1. BaNiO₂ (Cmcm), Clᵢ: r2SCAN (remark: may include the filling of a band) E_bind (single Cl interstitial) 0.28 eV
2. Nd₃SbTe₂ (Immm), Clᵢ: r2SCAN+rVV10 (remark: 4f moments left out) E_bind (single Cl interstitial) 0.87 eV, relaxation volume of one Cl interstitial 29.2 Å^3, net cell magnetic moment change ΔM for one added Cl atom 0.00 μB
3. Sc3SbTe3 (I4132), interstitial Cl: r2SCAN+rVV10 E_bind (single Cl interstitial) -0.27 eV, relaxation volume of one Cl interstitial 24.0 Å^3, net cell magnetic moment change ΔM for one added Cl atom 0.00 μB
4. Hf₃Ir (I4̄2m), Clᵢ: r2SCAN E_bind (single Cl interstitial) 0.12 eV, relaxation volume of one Cl interstitial 15.5 Å^3, net cell magnetic moment change ΔM for one added Cl atom -3.43 μB
5. Nb₅N₆ (P6₃/mcm), Clᵢ: r2SCAN E_bind (single Cl interstitial) -4.93 eV, relaxation volume of one Cl interstitial 16.1 Å^3, net cell magnetic moment change ΔM for one added Cl atom 0.00 μB
6. Ti₄TaN₄ (I4/m), Clᵢ: r2SCAN (remark: with one N atom pushed out of its site, with the framework broken) E_bind (single Cl interstitial) -1.84 eV
7. IrSi₆₄ (R3̄m), Clᵢ: r2SCAN (remark: with the framework broken) E_bind (single Cl interstitial) -0.52 eV
8. Ni3P-type Ta₃Ge, Clᵢ: r2SCAN E_bind (single Cl interstitial) -2.81 eV, relaxation volume of one Cl interstitial 17.8 Å^3, net cell magnetic moment change ΔM for one added Cl atom 0.00 μB
9. β-gadolinium molybdate (P4̄2₁m), Clᵢ: r2SCAN E_bind (single Cl interstitial) -0.81 eV, relaxation volume of one Cl interstitial -12.6 Å^3, net cell magnetic moment change ΔM for one added Cl atom 1 μB
10. hexagonal pentatitanium trisilicide, Clᵢ: r2SCAN E_bind (single Cl interstitial) 1.84 eV, relaxation volume of one Cl interstitial 9.5 Å^3, net cell magnetic moment change ΔM for one added Cl atom 0.00 μB
11. SrGd₂O₄ (Pnma), Clᵢ: r2SCAN (remark: with one O atom pushed out of its site, with the framework broken) E_bind (single Cl interstitial) -1.62 eV
12. Ta₄GaC₃ (P6₃/mmc), Clᵢ: r2SCAN E_bind (single Cl interstitial) -2.14 eV, relaxation volume of one Cl interstitial 16.8 Å^3, net cell magnetic moment change ΔM for one added Cl atom 0.00 μB
13. HfZr₅N₅ (C2/m), Clᵢ: r2SCAN (remark: with one N atom pushed out of its site, with the framework broken) E_bind (single Cl interstitial) -0.28 eV
14. TaMoC (C2/m), Clᵢ: r2SCAN (remark: with the framework broken) E_bind (single Cl interstitial) -4.85 eV
15. Ta3Al2C (P4132), interstitial Cl: r2SCAN E_bind (single Cl interstitial) -5.31 eV, relaxation volume of one Cl interstitial 19.5 Å^3, net cell magnetic moment change ΔM for one added Cl atom 0.00 μB
16. NiPdSi2 (P21/m), interstitial Cl: r2SCAN (remark: with one Si atom pushed out of its site, with the framework broken) E_bind (single Cl interstitial) -2.63 eV
17. ZrMoN (P4/nmm), Clᵢ: r2SCAN (remark: with one N atom pushed out of its site, with the framework broken) E_bind (single Cl interstitial) -2.84 eV
18. Ca₃Pt₃Ga (Cmcm), Clᵢ: r2SCAN E_bind (single Cl interstitial) 1.50 eV, relaxation volume of one Cl interstitial 23.3 Å^3, net cell magnetic moment change ΔM for one added Cl atom 0.00 μB
19. BaLa₈CoSi₆O₂₆ (P3), Clᵢ: r2SCAN+U (remark: with the framework broken) E_bind (single Cl interstitial) -0.74 eV
20. ZrAl₄C₄ (P3̄m1), Clᵢ: r2SCAN E_bind (single Cl interstitial) -3.76 eV, relaxation volume of one Cl interstitial 22.3 Å^3, net cell magnetic moment change ΔM for one added Cl atom 0.00 μB
21. Nb4O5 (P42/nmc), interstitial Cl: r2SCAN (remark: may include the filling of a band) E_bind (single Cl interstitial) -4.11 eV
22. EuNiIn₅ (P4/mmm), Clᵢ: r2SCAN E_bind (single Cl interstitial) -0.13 eV, relaxation volume of one Cl interstitial 23.1 Å^3, net cell magnetic moment change ΔM for one added Cl atom 0.00 μB
23. HoNi₂Al₅ (Immm), Clᵢ: r2SCAN (remark: 4f moments left out) E_bind (single Cl interstitial) -0.55 eV, relaxation volume of one Cl interstitial 22.0 Å^3, net cell magnetic moment change ΔM for one added Cl atom 0.00 μB
24. Zn5Te4Se (P3m1), interstitial Cl: r2SCAN+rVV10 (remark: may include the filling of a band) E_bind (single Cl interstitial) -0.88 eV